{"compound": "TaVMn4Ga2", "space_group": "I4/mmm", "method": "LDA", "remark": "doubtful: it includes the strain energy of another functional's geometry", "alloy formation enthalpy from the P4/mmm parent compounds TaMn₂Ga and VMn₂Ga [meV per atom]": 41.34}